1. ordered K0.4Na0.6F in I4/mmm: PBEsol wavenumber of the lowest-lying optical phonon at the Brillouin zone centre (negative if imaginary) 61.86 cm⁻¹, average ε_∞ 1.961, polarization-averaged long-wavelength refractive index 1.400, Δn (n_e − n_o) -0.012
2. tetramanganese nitride in P-43m: LDA wavenumber of the lowest-lying optical phonon at the Brillouin zone centre (negative if imaginary) 93.08 cm⁻¹
3. InScSe3, two-dimensional crystal: MACE-MPA-0 (machine-learned potential) wavenumber of the lowest-lying optical phonon at the Brillouin zone centre (negative if imaginary) 23.58 cm⁻¹
4. TiZr2NbSi4 in Pm: SevenNet-0 (machine-learned potential) wavenumber of the lowest-lying optical phonon at the Brillouin zone centre (negative if imaginary) 104.5 cm⁻¹
5. CdGeTi2O6 in R3: r²SCAN wavenumber of the lowest-lying optical phonon at the Brillouin zone centre (negative if imaginary) 113.4 cm⁻¹
6. Sn8Cu3Au5 in P-3m1: PET-OMat-S (machine-learned potential) wavenumber of the lowest-lying optical phonon at the Brillouin zone centre (negative if imaginary) 24.23 cm⁻¹
7. antifluorite Li2Te in Fm-3m, +2.25% uniaxial strain along [001], other dimensions held: PBE wavenumber of the lowest-lying optical phonon at the Brillouin zone centre (negative if imaginary) 235.8 cm⁻¹
8. hafnium diselenide in P2_1/c, (100) biaxial strain, ε = +1%: r²SCAN wavenumber of the lowest-lying optical phonon at the Brillouin zone centre (negative if imaginary) 49.74 cm⁻¹
9. Cd2SSe in P3m1, -0.75% uniaxial strain along [0001]: PBE wavenumber of the lowest-lying optical phonon at the Brillouin zone centre (negative if imaginary) 35.00 cm⁻¹
10. AlTlPAs in Pmm2: PBEsol wavenumber of the lowest-lying optical phonon at the Brillouin zone centre (negative if imaginary) 58.18 cm⁻¹
11. BiSnSbS4 in R3m: LDA (remark: doubtful: it relaxed to a cell whose proportions differ from the given one's by over 8%) wavenumber of the lowest-lying optical phonon at the Brillouin zone centre (negative if imaginary) 20.53 cm⁻¹
12. rock-salt ZrN in Fm-3m, +2.4% biaxial strain in the (001) plane: AM05 wavenumber of the lowest-lying optical phonon at the Brillouin zone centre (negative if imaginary) 434.9 cm⁻¹
13. AlScY2O6 in P4/mmm: SevenNet-l3i5 (machine-learned potential) wavenumber of the lowest-lying optical phonon at the Brillouin zone centre (negative if imaginary) -221.5 cm⁻¹
14. ruthenium metal in P6_3/mmc: GFN1-xTB (tight binding) wavenumber of the lowest-lying optical phonon at the Brillouin zone centre (negative if imaginary) 85.71 cm⁻¹
15. W3Ge2Si4 in Cm: PET-OMat-S (machine-learned potential) wavenumber of the lowest-lying optical phonon at the Brillouin zone centre (negative if imaginary) 110.2 cm⁻¹
16. CoRuMoNb in Pmmm: MACE-MPA-0 (machine-learned potential) wavenumber of the lowest-lying optical phonon at the Brillouin zone centre (negative if imaginary) 48.18 cm⁻¹
17. rutile ferrous fluoride in P4_2/mnm, +1% strain along the [001] axis, no transverse cell relaxation: SevenNet-0 (machine-learned potential) wavenumber of the lowest-lying optical phonon at the Brillouin zone centre (negative if imaginary) 86.78 cm⁻¹
18. NbHfC2 in P4/mmm, (001) biaxial strain, ε = +1.5%: PBE wavenumber of the lowest-lying optical phonon at the Brillouin zone centre (negative if imaginary) 179.4 cm⁻¹
19. RbLiTa2O6 in R32: MACE-MPA-0 (machine-learned potential) wavenumber of the lowest-lying optical phonon at the Brillouin zone centre (negative if imaginary) -202.8 cm⁻¹
20. TiTaRu2 in Fm-3m, at 6 GPa: revPBE wavenumber of the lowest-lying optical phonon at the Brillouin zone centre (negative if imaginary) 171.4 cm⁻¹
21. VNbTa2O10 in Pm: SevenNet-l3i5 (machine-learned potential) wavenumber of the lowest-lying optical phonon at the Brillouin zone centre (negative if imaginary) -155.7 cm⁻¹
22. CuAu-type In0.5Ga0.5P: PET-OMat-S (machine-learned potential) wavenumber of the lowest-lying optical phonon at the Brillouin zone centre (negative if imaginary) 76.68 cm⁻¹
23. barium ditelluride in I4/mcm, (001) biaxial strain, ε = +2%: r²SCAN wavenumber of the lowest-lying optical phonon at the Brillouin zone centre (negative if imaginary) 27.04 cm⁻¹
24. WO3 in Pm-3m: SevenNet-l3i5 (machine-learned potential) wavenumber of the lowest-lying optical phonon at the Brillouin zone centre (negative if imaginary) -107.1 cm⁻¹
25. SnGe3 in Cmcm: r²SCAN wavenumber of the lowest-lying optical phonon at the Brillouin zone centre (negative if imaginary) 45.94 cm⁻¹
26. CoCrF2Cl2 in Cmmm: PBEsol wavenumber of the lowest-lying optical phonon at the Brillouin zone centre (negative if imaginary) -31.36 cm⁻¹
27. Cd4Mg3S2Se5 in R3m: PET-OMAD-S (machine-learned potential) wavenumber of the lowest-lying optical phonon at the Brillouin zone centre (negative if imaginary) 20.04 cm⁻¹
28. ordered AlP0.5As0.5 in R3m, +1% strain along the [0001] axis, no transverse cell relaxation: PBEsol wavenumber of the lowest-lying optical phonon at the Brillouin zone centre (negative if imaginary) 87.43 cm⁻¹, average ε_∞ 8.977
29. ordered HfS0.5Se1.5 in P-3m1, P-3m1-ordered, unlike-pair fraction 25%: PET-OMat-S+D3(BJ) (machine-learned potential) wavenumber of the lowest-lying optical phonon at the Brillouin zone centre (negative if imaginary) 17.92 cm⁻¹
30. CdAl2SnO6 in P-3m1, +0.75% biaxial strain in the (0001) plane: r²SCAN+D3(BJ) wavenumber of the lowest-lying optical phonon at the Brillouin zone centre (negative if imaginary) 57.64 cm⁻¹
31. wurtzite cadmium telluride in P6_3mc, (0001) biaxial strain, ε = +3%: PBE wavenumber of the lowest-lying optical phonon at the Brillouin zone centre (negative if imaginary) 28.15 cm⁻¹
32. titanium sesquioxide in R-3c: PET-OMAD-S (machine-learned potential) wavenumber of the lowest-lying optical phonon at the Brillouin zone centre (negative if imaginary) 185.9 cm⁻¹